Simulation summary

## GeTe2 (space group Pbcn), +4.5% shear strain between [100] and [001]
vdW-DF3-opt2 results
remark: without LO-TO splitting
highest phonon wavenumber at q = 0 (without LO–TO splitting): 151 cm^-1

## indium orthophosphate (space group Cmmm)
HSE06 results
unit cell dimension a: 6.241 angstrom
b-axis length: 6.663 angstrom
length of lattice vector c: 2.851 angstrom
density: 5.877 g cm⁻³
nearest-neighbor distance averaged over all atoms: 1.762 angstrom
smallest first-neighbour distance of phosphorus: 1.624 angstrom
measured: InPO4 (orthorhombic, Cmcm): density = 4.9 g/cm³ (298 K)

## Lu3GaO6 (space group Cmc21), at 12 GPa
PBEsol results
calculated E_gap: 3.36 eV

## TiPtCuAl (space group F-43m), on the lattice of TiNiCuAl
BLYP results
DOS near EF (about ±0.2 eV): 0.400 states/eV per atom
average Fermi velocity: 2.677 10⁵ m/s

## Bi1 Cl6 K1 Mg1 (space group P312)
PBEsol results
stiffness matrix element C33: 13.37 GPa
stiffness matrix element C44: 6.67 GPa
ν (Hill average): 0.316
aggregate compressional wave velocity VP: 2.837 km/s
S-wave velocity of the polycrystalline material: 1.473 km/s
Debye temperature from elastic constants: 158.0 K

## Ga2 P1 Sb1 (space group R3m), biaxially strained by -1.2% in the (0001) plane
PBEsol results
lowest q = 0 optical phonon frequency ν_opt (minus sign if imaginary): 37.01 cm^-1

## Mn1 Pt1 (space group Pm-3m)
r2SCAN results
remark: not the ground state
magnetic moment per atom: 2.29 μB/atom

## Cu2 Ge1 Sr1 (space group R-3m)
N12 results
remark: without LO-TO splitting
highest phonon wavenumber at q = 0 (without LO–TO splitting): 224 cm^-1

## Al1 Ni1 Ru1 Ti1 (space group F-43m), lattice parameters set to TiFeNiAl values
PBEsol results
DOS near EF (about ±0.2 eV): 0.692 states/eV per atom
average Fermi velocity: 3.447 10⁵ m/s
largest on-site spin moment: 0.000 Bohr magnetons

## Hf1 V1 W2 (space group Cmmm), lattice parameters set to NbVW2 values
PBEsol results
calculated E_gap: 0.00 eV

## O1 V2 (space group P-3m1)
HISS results
DOS near EF (about ±0.2 eV): 0.366 states/eV per atom
average Fermi velocity: 3.936 10⁵ m/s

## Ag4Al3 (space group Immm), +1% biaxial strain in the (001) plane
EAM (force field) results
remark: doubtful: it relaxed to a cell whose proportions differ from the given one's by over 8%
mean atomic volume: 16.9 Å³ per atom